Computed values

| Formula | Symmetry | Case | Method | Remark | Result |
|---|---|---|---|---|---|
| RhAl | Pm-3m | randomly placed Al atoms on Rh sites, 11.8 per 100 lattice sites, or 24% of the Rh sites | DFT-PBEsol | a cell changed shape, which a film might not allow | closest Rh···Rh contact 2.85 Å; closest Rh···Al contact 2.45 Å; closest Al···Al contact 2.52 Å |
| orthorhombic RhSi | Pnma, #62 | silicon atoms randomly occupying rhodium lattice sites, Rh-site fraction 24%, overall site fraction 12.0/100 | DFT-PBEsol | a cell changed shape, which a film might not allow | closest Rh···Rh contact 2.73 Å; closest Rh···Si contact 2.30 Å; closest Si···Si contact 2.32 Å |